Simulation summary

Fe3Si (P63/mmc) was studied in DFT-PBEsol, where its density equals 7.559 g/cm³, its mean distance to the nearest neighbour equals 2.463 Å, its lattice constant a equals 4.930 Å, its lattice constant c equals 4.084 Å and its mean distance from the Si site to its 12 nearest neighbours equals 2.476 Å. Measurements on Fe3Si (gupeiite, Fm-3m) find a density of 7.15 g/cm³.